DFT results

compound  space group  functional  result
BeCdSn2P4  I-4  the study of doping limits (r2SCAN, against HSE06's band edges)  depth of the n-type pinning level below the bottom of the conduction band 0.15 eV; p-type pinning level E_pin − E_VBM 0.22 eV; min(n-type doping limit below CBM, p-type doping limit above VBM) 0.15 eV
SnGeTe2  Pm  the study of doping limits (r2SCAN+rVV10, against HSE06's band edges)  depth of the n-type pinning level below the bottom of the conduction band 0.57 eV; p-type pinning level E_pin − E_VBM -0.74 eV
PbBi2Po2S2  R-3m  the study of doping limits (r2SCAN+rVV10, against HSE06's band edges)  depth of the n-type pinning level below the bottom of the conduction band -0.34 eV; p-type pinning level E_pin − E_VBM 0.39 eV
magnesium vanadium nitride (Mg2VN3)  Cmc2_1  the study of doping limits (r2SCAN+rVV10, against HSE06's band edges)  depth of the n-type pinning level below the bottom of the conduction band -0.31 eV; p-type pinning level E_pin − E_VBM 0.99 eV
HgCd4S5  R3m  the study of doping limits (r2SCAN, against HSE06's band edges)  depth of the n-type pinning level below the bottom of the conduction band -0.48 eV; p-type pinning level E_pin − E_VBM 0.22 eV
Ag2CdZn3Ga2S8  P1  the study of doping limits (r2SCAN, against HSE06's band edges)  depth of the n-type pinning level below the bottom of the conduction band 0.727 eV; p-type pinning level E_pin − E_VBM 0.68 eV
rhombohedral perovskite LaAlO3  -  the study of doping limits (r2SCAN, against HSE06's band edges)  depth of the n-type pinning level below the bottom of the conduction band 0.11 eV; p-type pinning level E_pin − E_VBM 0.91 eV
Cu3PSe2S2  Pmn2_1  the study of doping limits (r2SCAN, against HSE06's band edges)  depth of the n-type pinning level below the bottom of the conduction band 1.01 eV; p-type pinning level E_pin − E_VBM -0.99 eV; min(n-type doping limit below CBM, p-type doping limit above VBM) -0.99 eV